Relaxed structures from a DFT study of Zn on Hf's site near the interface of amorphous HfO2 on amorphous InGa3Zn2O8

They can include metastable forms and reference structures, such as a clean host or a free molecule. Learned potentials proposed many of the starting structures, and made any amorphous part.

A periodic cell (Ga30Hf39In10O160Zn21, charge +2), relaxed in HSE06:
260
Lattice="11 0 0 0 11 0 0 0 25.96" pbc="T T T"
Ga 0.887 4.864 0.128
O 0.586 1.299 0.372
Ga 1.785 9.5 0.536
O 3.666 9.658 0.648
O 4.747 5.152 0.723
O 0.499 8.16 0.814
Zn 4.702 2.501 0.926
O 6.464 9.121 0.862
O 10.292 5.895 0.99
O 4.574 6.582 0.951
In 9.768 2.376 1.089
O 7.524 10.063 1.16
Zn 7.209 1.063 1.642
O 1.887 5.485 1.649
O 7.205 5.661 1.837
In 9.837 9.77 1.802
O 3.194 1.949 2.013
Zn 6.944 7.568 1.973
O 1.044 10.412 1.992
Ga 1.407 1.282 2.111
O 6.128 2.538 2.197
Ga 0.645 6.807 2.194
Ga 4.607 9.678 2.236
O 8.912 7.875 2.307
O 0.616 2.99 2.358
O 9.246 0.761 2.465
Ga 9.002 5.614 2.492
O 9.07 3.71 2.633
Zn 2.578 3.785 2.655
Zn 6.007 4.352 2.81
In 3.515 6.626 2.812
O 5.81 0.02 2.85
O 1.922 7.966 2.934
O 5.175 8.043 3.084
O 4.175 4.726 3.493
O 10.704 5.875 3.53
O 3.426 10.276 3.534
Zn 4.197 1.126 3.609
Ga 1.633 9.702 3.742
Ga 0.072 4.045 3.811
O 10.377 9.605 3.933
O 1.2 0.788 4.097
Zn 8.213 2.825 4.155
O 8.279 6.103 4.273
Ga 6.839 10.738 4.323
In 9.195 7.95 4.485
In 10.143 0.638 4.593
O 1.777 3.977 4.577
O 7.257 8.997 4.67
O 6.655 3.752 4.805
Ga 5.673 8.055 4.855
O 8.067 0.941 5.043
O 10.103 2.998 5.036
O 3.116 6.572 4.983
O 3.801 2.159 5.147
Ga 3.294 4.759 5.264
Ga 7.288 5.296 5.546
O 1.612 9.191 5.542
O 5.722 0.173 5.729
O 5.91 6.478 5.679
In 2.024 1.439 5.935
Zn 5.264 2.96 6.083
Ga 2.689 7.871 6.133
O 4.518 8.603 6.288
O 9.765 7.944 6.466
O 10.902 0.373 6.589
Ga 10.534 3.48 6.806
Zn 0.088 9.338 6.758
Ga 7.147 0.667 6.926
O 4.164 4.465 6.865
Ga 4.647 10.321 6.975
O 1.198 2.799 7.24
O 8.013 5.164 7.225
O 10.621 5.245 7.205
O 3.015 0.059 7.306
Zn 5.654 7.123 7.443
O 6.43 2.272 7.463
Ga 9.189 6.615 7.608
O 9.325 2.467 7.748
O 2.032 7.446 7.771
O 8.462 10.671 7.753
Ga 9.938 0.736 8.192
O 7.43 7.6 8.18
O 6.006 10.514 8.203
Zn 0.932 5.9 8.365
In 7.761 3.573 8.662
O 0.466 9.788 8.681
Ga 4.209 4.644 8.799
Ga 7.536 9.348 8.824
O 4.55 6.639 8.91
Ga 2.239 10.366 8.861
Zn 1.765 2.655 9.016
Zn 5.444 1.643 9.142
O 3.787 2.851 9.163
O 10.224 6.882 9.236
O 6.046 4.619 9.484
Ga 2.877 7.404 9.47
O 3.549 9.208 9.472
O 2.4 5.446 9.619
O 1.951 0.788 9.94
O 9.887 0.944 10.047
Ga 10.767 8.697 10.039
O 7.162 2.049 10.059
O 8.968 9.277 10.129
In 6.326 6.607 10.198
O 6.408 8.879 10.368
O 8.851 4.171 10.468
O 4.804 0.644 10.634
O 1.409 7.856 10.62
O 1.107 3.142 10.74
Ga 9.547 5.874 10.708
Ga 4.838 9.847 10.741
Ga 8.286 0.933 11.007
Zn 0.485 0.444 11.119
In 3.328 1.962 11.202
O 8.124 6.869 11.156
Ga 1.844 4.771 11.435
Zn 7.255 3.484 11.569
O 3.549 3.99 11.684
O 10.976 5.326 11.697
Ga 7.929 8.82 11.662
O 0.108 9.59 11.849
O 5.09 6.661 11.859
In 10.279 3.139 12.042
O 7.638 10.682 12.181
O 4.513 9.332 12.42
O 8.357 2.091 12.488
Ga 4.713 5.049 12.538
Ga 1.147 8.021 12.512
O 0.003 1.287 12.803
O 2.115 6.309 12.839
O 2.838 0.936 12.919
O 6.223 4.119 12.973
Zn 5.703 8.012 13.223
O 1.284 3.713 13.312
O 7.599 8.241 13.348
O 10.592 7.397 13.404
Zn 10.401 10.422 13.46
Zn 3.443 10.201 13.657
O 9.71 4.186 13.824
Hf 0.246 5.512 13.88
Hf 7.402 0.795 14.092
Hf 1.567 1.932 14.1
O 2.1 8.61 14.073
O 4.301 5.239 14.377
Zn 8.917 7.466 14.535
O 5.721 2.025 14.713
Hf 3.166 6.91 14.73
O 8.934 10.691 14.706
Hf 5.746 4.015 15.048
O 4.907 7.931 14.98
O 0.546 10.822 15.054
O 8.452 2.132 15.333
O 6.117 10.612 15.268
O 1.648 5.66 15.38
O 3.016 2.436 15.495
O 3.293 10.571 15.541
O 7.33 5.052 15.608
O 10.066 5.944 15.616
O 0.381 2.231 15.734
Hf 9.134 4.079 15.826
Hf 9.938 0.863 16.093
Hf 4.585 0.987 16.108
O 7.941 7.895 16.16
Hf 1.549 9.456 16.157
Hf 6.149 8.858 16.441
O 2.677 7.674 16.608
O 10.973 8.114 16.715
O 5.403 3.97 17.039
Hf 1.81 3.003 17.147
O 10.939 4.125 17.08
Hf 0.657 6.204 17.089
O 10.089 10.395 17.487
O 5.922 1.201 17.611
O 5.466 7.183 17.555
O 8.432 4.294 17.748
Hf 9.115 8.503 17.746
Hf 6.831 5.624 17.813
O 3.48 1.878 17.877
O 9.52 1.86 17.865
O 4.927 9.702 17.945
O 7.469 9.698 17.902
O 2.143 10.084 17.892
O 2.149 4.838 18.021
Hf 3.655 8.081 18.432
O 1.038 1.778 18.545
O 8.207 6.864 18.709
Hf 5.255 2.837 18.782
Hf 10.036 3.678 18.92
O 10.718 5.784 18.924
O 1.627 7.521 19.002
Hf 10.047 0.442 19.232
Hf 6.375 10.933 19.207
Hf 2.64 0.501 19.297
O 6.103 4.74 19.455
O 10.091 8.452 19.568
O 3.814 6.446 19.653
O 6.879 2.096 19.796
Hf 1.748 5.637 19.926
O 4.592 0.929 19.993
O 3.213 9.403 20.095
O 8.337 10.81 20.104
O 0.746 10.793 20.152
O 0.716 3.911 20.326
O 9.854 2.094 20.441
O 4.159 3.445 20.393
O 8.873 4.557 20.354
Hf 9.406 6.549 20.466
Hf 0.936 8.789 20.511
O 6.119 9.772 20.949
O 2.333 1.596 21.127
Hf 7.527 3.316 21.249
Hf 4.714 5.331 21.151
O 0.347 6.802 21.279
O 8.018 7.717 21.39
Hf 0.538 2.3 21.513
O 2.629 5.656 21.752
Hf 4.348 9.022 21.837
Hf 8.084 9.659 21.781
Hf 4.179 1.996 21.95
O 10.236 9.533 21.949
O 6.59 4.933 22.022
O 5.276 7.192 21.977
O 2.204 8.472 22.176
O 6.191 2.122 22.505
O 4.164 10.948 22.533
O 9.05 5.81 22.661
O 4.173 3.935 22.811
O 8.626 2.851 22.904
Hf 7.148 6.719 23.047
O 0.455 3.481 23.131
Hf 1.534 6.8 23.071
O 0.377 0.972 23.207
O 7.128 8.81 23.548
O 8.626 10.87 23.465
Hf 9.648 4.336 23.85
Hf 10.688 10.172 23.755
O 4.304 8.92 23.935
O 0.184 8.192 23.968
O 3.128 1.66 24.062
Hf 7.059 2.307 24.36
O 5.688 6.009 24.429
O 0.195 5.807 24.545
O 2.912 6.326 24.464
Hf 3.869 10.771 24.499
Hf 1.255 2.165 24.648
Hf 4.059 4.606 24.633
O 1.753 10.305 24.849
O 5.876 0.349 24.914
O 7.989 3.999 25.035
O 8.228 6.816 24.987
Hf 7.53 10.144 25.004
Zn 4.434 7.448 25.068
O 5.389 3.1 25.242
O 2.307 3.801 25.442
Hf 10.069 7.373 25.423
O 10.642 3.507 25.557
O 9.568 9.527 25.554
O 8.17 1.327 25.84
Zn 6.939 5.398 25.869

A periodic cell (Ga30Hf39In10O160Zn21, charge +1, net moment 1 μB), relaxed in HSE06:
260
Lattice="11 0 0 0 11 0 0 0 25.96" pbc="T T T"
Ga 0.993 4.872 0.144
O 6.278 8.394 0.071
O 0.592 1.307 0.369
Ga 1.769 9.537 0.49
O 0.786 8 0.664
O 3.623 9.798 0.681
O 4.55 5.117 0.816
Zn 4.841 2.391 1.046
In 9.731 2.478 1.041
O 10.364 5.891 0.966
O 4.36 6.388 0.994
O 7.704 9.997 1.421
Zn 7.261 0.91 1.641
O 1.919 5.479 1.72
Zn 7.131 7.901 1.692
O 7.159 5.784 1.823
In 9.741 9.927 1.849
O 3.218 1.933 2.05
O 0.937 10.381 1.967
Ga 1.369 1.281 2.103
Ga 0.622 6.81 2.183
O 6.367 2.568 2.262
O 0.631 3.005 2.341
O 9.074 7.806 2.305
Ga 4.413 9.7 2.315
Ga 8.983 5.731 2.501
O 9.295 1.007 2.585
O 9.118 3.832 2.621
Zn 2.557 3.76 2.688
O 5.657 0.04 2.818
Zn 6.026 4.43 2.864
In 3.403 6.631 2.996
O 1.814 7.973 3.044
O 5.043 8.063 3.046
O 4.168 4.716 3.537
O 10.702 5.896 3.548
O 3.283 10.28 3.629
Zn 4.073 1.098 3.707
Zn 8.025 2.732 3.831
Ga 10.987 4.048 3.766
Ga 1.47 9.719 3.789
O 10.317 9.696 3.975
O 1.163 0.8 4.098
Ga 6.759 10.724 4.247
O 8.272 6.144 4.298
In 9.198 7.98 4.486
In 10.089 0.773 4.627
O 1.713 3.945 4.584
O 7.218 8.994 4.594
O 6.656 3.757 4.795
Ga 5.667 8.022 4.782
O 7.972 0.916 5.021
O 10.063 3.002 5.033
O 3.023 6.492 5.084
O 3.751 2.227 5.196
Ga 3.238 4.657 5.308
Ga 7.303 5.287 5.54
O 5.896 6.463 5.641
O 1.534 9.183 5.59
O 5.64 0.165 5.666
In 1.964 1.453 5.952
Zn 5.285 2.982 6.077
Ga 2.63 7.869 6.149
O 4.479 8.575 6.237
O 9.703 7.984 6.487
O 10.88 0.42 6.612
Ga 10.513 3.514 6.774
Zn 0.019 9.378 6.784
Ga 7.107 0.646 6.851
O 4.174 4.461 6.89
Ga 4.602 10.294 6.922
O 1.183 2.849 7.247
O 7.984 5.174 7.237
O 10.597 5.276 7.195
O 2.986 0.053 7.294
Zn 5.605 7.119 7.396
O 6.419 2.247 7.452
Ga 9.165 6.623 7.608
O 8.434 10.701 7.748
O 9.326 2.511 7.764
O 2.006 7.456 7.801
O 5.979 10.484 8.134
Ga 9.896 0.779 8.201
O 7.383 7.598 8.181
Zn 0.913 5.905 8.365
In 7.74 3.57 8.656
O 0.45 9.794 8.692
Ga 4.2 4.638 8.807
Ga 7.51 9.358 8.798
O 4.537 6.64 8.899
Ga 2.224 10.363 8.856
Zn 1.744 2.659 9.018
Zn 5.434 1.624 9.112
O 3.773 2.844 9.167
O 10.205 6.888 9.239
O 6.035 4.615 9.494
Ga 2.867 7.401 9.477
O 3.533 9.207 9.476
O 2.386 5.444 9.619
O 1.941 0.789 9.936
Ga 10.751 8.698 10.037
O 9.875 0.959 10.057
O 7.146 2.042 10.053
O 8.95 9.284 10.109
In 6.326 6.623 10.157
O 6.4 8.901 10.358
O 8.842 4.17 10.466
O 4.798 0.638 10.61
O 1.397 7.858 10.623
O 1.101 3.14 10.748
Ga 9.536 5.872 10.709
Ga 4.823 9.844 10.735
Ga 8.271 0.935 11.008
Zn 0.478 0.443 11.12
O 8.113 6.873 11.143
In 3.33 1.964 11.189
Ga 1.84 4.775 11.431
Zn 7.248 3.484 11.555
Ga 7.923 8.825 11.647
O 3.545 3.995 11.674
O 10.973 5.327 11.689
O 5.097 6.671 11.832
O 0.089 9.594 11.843
In 10.277 3.131 12.035
O 7.642 10.683 12.188
O 4.515 9.336 12.418
O 8.353 2.093 12.487
Ga 4.717 5.06 12.514
Ga 1.144 8.029 12.507
O 0.013 1.287 12.812
O 2.113 6.311 12.825
O 2.847 0.941 12.91
O 6.209 4.109 12.953
Zn 5.709 8.01 13.21
O 1.29 3.716 13.319
O 7.604 8.243 13.334
O 10.592 7.402 13.396
Zn 10.398 10.421 13.465
Zn 3.454 10.209 13.659
O 9.715 4.187 13.801
Hf 0.251 5.516 13.871
Hf 7.419 0.793 14.1
Hf 1.589 1.939 14.102
O 2.109 8.615 14.056
O 4.3 5.251 14.351
Zn 8.923 7.478 14.529
O 5.743 2.016 14.705
Hf 3.173 6.92 14.716
O 8.938 10.679 14.726
Hf 5.727 4.008 15.03
O 4.915 7.937 14.966
O 0.534 10.785 15.056
O 8.488 2.124 15.337
O 6.129 10.61 15.269
O 1.656 5.671 15.365
O 3.051 2.453 15.486
O 3.297 10.589 15.536
O 7.317 5.052 15.57
O 10.069 5.946 15.599
O 0.432 2.175 15.759
Hf 9.124 4.09 15.799
Hf 9.953 0.844 16.118
Hf 4.607 0.987 16.119
O 7.951 7.891 16.153
Hf 1.558 9.45 16.16
Hf 6.162 8.857 16.439
O 2.694 7.679 16.593
O 10.983 8.105 16.708
O 5.404 3.924 17.004
O 10.948 4.109 17.043
Hf 0.668 6.194 17.081
Hf 1.836 2.993 17.153
O 5.471 7.181 17.534
O 10.098 10.383 17.518
O 5.953 1.184 17.622
O 8.432 4.269 17.701
Hf 6.849 5.633 17.779
Hf 9.13 8.488 17.753
O 9.523 1.824 17.899
O 3.501 1.857 17.873
O 4.939 9.701 17.931
O 7.479 9.68 17.913
O 2.144 10.097 17.883
O 2.161 4.836 18.011
Hf 3.663 8.087 18.427
O 1.055 1.802 18.567
O 8.226 6.84 18.681
Hf 5.288 2.833 18.779
Hf 10.046 3.644 18.893
O 10.732 5.761 18.899
O 1.637 7.511 18.976
Hf 6.388 10.911 19.227
Hf 10.033 0.409 19.282
Hf 2.643 0.497 19.312
O 6.04 4.784 19.375
O 10.113 8.427 19.56
O 3.827 6.482 19.671
O 6.893 2.09 19.825
Hf 1.761 5.63 19.927
O 4.61 0.906 19.994
O 3.226 9.413 20.072
O 8.326 10.791 20.141
O 0.756 10.774 20.151
O 0.703 3.914 20.318
O 8.833 4.507 20.252
O 4.169 3.417 20.365
O 9.84 2.083 20.488
Hf 9.449 6.484 20.45
Hf 0.953 8.761 20.503
O 6.128 9.719 20.952
O 2.344 1.593 21.145
Hf 4.762 5.298 21.101
Hf 7.646 3.216 21.311
O 0.403 6.787 21.264
O 8.057 7.662 21.351
Hf 0.551 2.323 21.542
O 2.663 5.59 21.734
Hf 4.36 8.979 21.839
Hf 8.074 9.604 21.84
Hf 4.23 1.949 21.934
O 6.641 4.852 21.947
O 10.213 9.543 21.938
O 5.317 7.12 22.016
O 2.267 8.43 22.12
O 6.252 2.056 22.548
O 9.129 5.671 22.471
O 4.2 10.924 22.514
O 4.252 3.896 22.767
O 8.68 2.844 23.016
Hf 7.244 6.609 22.97
Hf 1.675 6.769 23.087
O 0.338 0.98 23.22
O 0.483 3.492 23.15
O 7.238 8.628 23.556
O 8.563 10.756 23.55
Hf 10.62 10.181 23.751
Hf 9.665 4.414 23.943
O 0.253 8.207 23.903
O 4.254 8.907 23.898
O 3.171 1.664 24.023
Hf 7.14 2.167 24.428
O 3.144 6.307 24.388
O 0.36 5.806 24.523
O 5.863 5.826 24.489
Hf 3.882 10.754 24.494
Hf 1.29 2.155 24.647
Hf 4.16 4.529 24.574
O 8.559 6.406 24.779
O 1.758 10.371 24.823
O 5.9 0.257 24.995
Zn 4.857 7.489 25.005
O 8.117 3.811 25.224
Hf 7.432 9.89 25.219
O 5.463 3.03 25.332
O 2.399 3.798 25.446
Hf 10.227 7.378 25.395
O 10.754 3.532 25.56
O 9.593 9.397 25.58
O 8.244 1.227 25.899
Zn 7.182 5.368 25.886

A periodic cell (Ga30Hf39In10O160Zn21, charge +1, net moment 1 μB), relaxed in HSE06:
260
Lattice="11 0 0 0 11 0 0 0 25.96" pbc="T T T"
Zn 7.262 5.394 0.063
Ga 0.831 4.888 0.154
O 0.588 1.317 0.374
O 4.173 0.08 0.612
O 6.074 8.929 0.554
Ga 1.767 9.374 0.581
O 0.364 8.156 0.869
Zn 4.763 1.953 0.991
O 10.24 5.855 0.956
O 3.343 8.408 0.998
In 9.745 2.419 1.09
O 7.742 10.029 1.221
O 1.887 5.622 1.607
Zn 7.281 0.911 1.67
In 9.815 9.779 1.833
O 7.109 5.733 1.934
Zn 6.985 7.768 1.864
Ga 4.624 9.716 1.866
O 1.029 10.403 1.964
Ga 1.423 1.303 2.101
O 3.151 2.059 2.176
O 6.271 2.519 2.24
Ga 0.476 6.785 2.227
O 0.586 3.026 2.338
O 8.924 7.785 2.371
O 9.297 0.856 2.499
O 8.96 3.709 2.614
Zn 2.581 3.878 2.623
Ga 8.903 5.607 2.63
In 3.336 6.935 2.735
Zn 5.928 4.357 2.823
O 5.806 10.975 2.855
O 5.194 7.961 2.97
O 1.553 7.91 3.216
O 4.145 4.971 3.303
O 3.412 10.104 3.342
O 10.628 5.77 3.532
Zn 4.071 0.933 3.631
Ga 1.584 9.735 3.737
Zn 7.821 2.664 3.793
Ga 0.097 4.009 3.84
O 10.247 9.678 3.982
O 1.193 0.761 4.082
Ga 6.766 10.661 4.34
O 8.28 6.091 4.399
O 1.842 4.133 4.528
In 9.098 8 4.533
In 10.099 0.749 4.571
O 7.151 8.928 4.716
O 6.532 3.744 4.801
Ga 5.555 7.938 4.763
O 7.991 0.942 5.002
O 10.184 2.95 5.046
O 3.252 6.763 4.95
O 3.744 2.003 5.165
Ga 3.343 4.944 5.181
Ga 7.236 5.235 5.58
O 1.643 9.344 5.593
O 5.868 6.436 5.71
O 5.712 0.178 5.764
In 1.968 1.358 5.979
Zn 5.147 2.909 6.068
Ga 2.688 7.983 6.143
O 4.531 8.63 6.307
O 9.761 7.963 6.49
O 10.884 0.403 6.595
Zn 0.054 9.381 6.736
Ga 10.528 3.471 6.795
O 4.104 4.476 6.807
Ga 7.169 0.735 6.866
Ga 4.665 10.334 7.012
O 10.6 5.239 7.207
O 1.188 2.79 7.251
O 7.982 5.17 7.259
O 3.035 0.064 7.377
Zn 5.651 7.208 7.423
O 6.395 2.299 7.451
Ga 9.179 6.611 7.596
O 9.297 2.478 7.744
O 8.442 10.706 7.737
O 2.031 7.453 7.755
Ga 9.922 0.759 8.193
O 7.416 7.627 8.196
Zn 0.93 5.904 8.33
O 5.997 10.546 8.261
In 7.738 3.577 8.66
Ga 4.218 4.657 8.749
O 0.462 9.797 8.686
Ga 7.519 9.385 8.816
O 4.543 6.642 8.885
Ga 2.234 10.361 8.896
Zn 1.773 2.667 9.014
Zn 5.444 1.609 9.124
O 3.792 2.869 9.149
O 10.214 6.886 9.232
O 6.035 4.627 9.492
Ga 2.869 7.4 9.46
O 3.539 9.197 9.511
O 2.385 5.459 9.607
O 1.95 0.794 9.964
Ga 10.755 8.694 10.023
O 9.878 0.961 10.051
O 7.151 2.054 10.061
O 8.961 9.297 10.123
In 6.324 6.624 10.169
O 6.405 8.888 10.383
O 8.849 4.171 10.477
O 1.394 7.857 10.617
O 4.803 0.655 10.653
O 1.103 3.157 10.737
Ga 9.543 5.878 10.7
Ga 4.839 9.856 10.753
Ga 8.277 0.942 11.008
Zn 0.472 0.446 11.118
O 8.121 6.874 11.15
In 3.33 1.978 11.197
Ga 1.84 4.787 11.418
Zn 7.244 3.49 11.561
O 3.541 4.003 11.688
O 10.973 5.339 11.699
Ga 7.928 8.824 11.655
O 5.102 6.669 11.851
O 0.102 9.594 11.853
In 10.273 3.15 12.035
O 7.641 10.689 12.187
O 4.521 9.344 12.437
O 8.349 2.099 12.492
Ga 4.716 5.059 12.53
Ga 1.145 8.029 12.508
O 0 1.298 12.803
O 2.118 6.321 12.836
O 2.843 0.95 12.921
O 6.222 4.124 12.974
Zn 5.711 8.015 13.221
O 1.287 3.725 13.309
O 7.607 8.249 13.345
O 10.598 7.405 13.418
Zn 10.409 10.428 13.464
Zn 3.445 10.218 13.662
O 9.716 4.191 13.827
Hf 0.253 5.517 13.879
Hf 7.411 0.802 14.093
Hf 1.567 1.945 14.092
O 2.103 8.618 14.076
O 4.312 5.25 14.376
Zn 8.925 7.477 14.532
O 5.73 2.036 14.722
Hf 3.176 6.919 14.73
O 8.943 10.698 14.707
Hf 5.759 4.027 15.049
O 4.921 7.933 14.985
O 0.561 10.832 15.058
O 8.46 2.136 15.336
O 6.127 10.619 15.271
O 1.661 5.664 15.377
O 3.016 2.436 15.495
O 3.304 10.574 15.549
O 7.349 5.052 15.611
O 10.084 5.939 15.625
O 0.373 2.252 15.72
Hf 9.154 4.076 15.834
Hf 9.95 0.87 16.093
Hf 4.601 0.989 16.115
O 7.959 7.904 16.158
Hf 1.559 9.455 16.157
Hf 6.163 8.864 16.447
O 2.692 7.674 16.61
O 10.99 8.111 16.713
O 5.418 3.991 17.047
Hf 1.819 2.998 17.143
O 10.953 4.123 17.096
Hf 0.674 6.202 17.089
O 10.113 10.393 17.477
O 5.946 1.211 17.61
O 5.49 7.195 17.565
Hf 9.133 8.506 17.748
O 8.446 4.298 17.756
Hf 6.845 5.627 17.823
O 3.5 1.884 17.871
O 9.531 1.86 17.865
O 4.942 9.718 17.945
O 7.487 9.702 17.906
O 2.172 10.051 17.899
O 2.169 4.838 18.011
Hf 3.665 8.101 18.446
O 1.057 1.735 18.505
O 8.229 6.867 18.709
Hf 5.272 2.845 18.786
Hf 10.045 3.678 18.934
O 10.739 5.783 18.929
O 1.649 7.522 19.013
Hf 10.076 0.437 19.226
Hf 6.401 10.944 19.219
Hf 2.666 0.49 19.288
O 6.153 4.737 19.477
O 3.839 6.448 19.646
O 10.121 8.449 19.558
O 6.9 2.105 19.801
Hf 1.767 5.63 19.918
O 4.615 0.949 19.974
O 3.238 9.416 20.114
O 8.367 10.817 20.104
O 0.77 10.787 20.154
O 0.744 3.893 20.311
O 9.897 2.084 20.429
O 4.179 3.477 20.386
O 8.904 4.567 20.381
Hf 9.434 6.562 20.466
Hf 0.961 8.787 20.532
O 6.141 9.799 20.96
O 2.347 1.605 21.082
Hf 4.712 5.371 21.172
Hf 7.493 3.361 21.253
O 0.369 6.794 21.284
O 8.04 7.734 21.381
Hf 0.561 2.283 21.517
O 2.643 5.659 21.737
Hf 8.102 9.689 21.806
Hf 4.181 2.004 21.933
Hf 4.358 9.074 21.902
O 10.271 9.497 21.94
O 6.586 4.995 22.041
O 5.281 7.227 22.012
O 2.239 8.462 22.19
O 4.192 0.009 22.505
O 6.172 2.222 22.499
O 9.069 5.853 22.684
O 4.137 3.953 22.804
O 8.623 2.859 22.875
Hf 7.194 6.784 23.025
O 0.472 3.48 23.116
Hf 1.558 6.783 23.082
O 0.427 0.95 23.222
O 7.146 8.81 23.534
O 8.684 10.818 23.472
Hf 9.661 4.315 23.817
Hf 10.686 10.156 23.753
O 3.128 1.77 24.012
O 0.253 8.19 23.989
O 4.311 9.003 24.007
O 5.67 5.739 24.307
Hf 7.025 2.295 24.387
O 2.939 6.259 24.448
O 0.194 5.803 24.524
Hf 3.896 10.887 24.547
Hf 4.015 4.437 24.649
O 6.05 0.416 24.669
Hf 1.238 2.18 24.671
O 8.028 3.998 25.034
O 8.173 6.852 25.001
O 1.871 10.268 24.951
Hf 7.516 10.102 25.091
Zn 4.088 7.622 25.274
O 5.372 3.073 25.411
Hf 10.068 7.376 25.401
O 10.636 3.499 25.519
O 2.27 3.805 25.537
O 9.595 9.487 25.488
O 5.284 6.016 25.702
O 8.188 1.346 25.842
